| formula | space group | case | functional | remark | result |
|---|---|---|---|---|---|
| Al2CuAu7 (100) | No. 139 | 4.1 Å thick film | SG4 | - | density of states within about 0.2 eV of the Fermi level 0.355 states/eV per atom |
| Mn2VNb (110) | No. 123 | 8.3 Å thick film | vdW-DF2 | doubtful: the run may have ended in a false, metastable or unconverged electronic or spin state | density of states within about 0.2 eV of the Fermi level 0.967 states/eV per atom; spin polarisation near the Fermi level -1.55 %; largest spin moment on one atom 0.091 μB |
| Mn3Fe3Co | R3m | - | optPBE-vdW | not the ground state | density of states within about 0.2 eV of the Fermi level 1.520 states/eV per atom; spin polarisation near the Fermi level -4.10 %; largest spin moment on one atom 0.841 μB |
| L21 GaPd2Sc (110) | - | 15.6 Å thick film | DFT (r2SCAN) | - | density of states within about 0.2 eV of the Fermi level 0.507 states/eV per atom |
| Ga5Mn2 (100) | No. 127 | 13.0 Å thick film | HISS | - | density of states within about 0.2 eV of the Fermi level 0.296 states/eV per atom; spin polarisation near the Fermi level -20.12 %; largest spin moment on one atom 4.183 μB |
| V5Se4 | I4/m | - | DFT (r2SCAN) | - | density of states within about 0.2 eV of the Fermi level 0.701 states/eV per atom |
| CoScBN (100) | No. 129 | 6.6 Å thick film | DFT-PBEsol | - | density of states within about 0.2 eV of the Fermi level 0.572 states/eV per atom |
| RuLiO3 | No. 161 | - | rev-vdW-DF2 | - | density of states within about 0.2 eV of the Fermi level 0.591 states/eV per atom |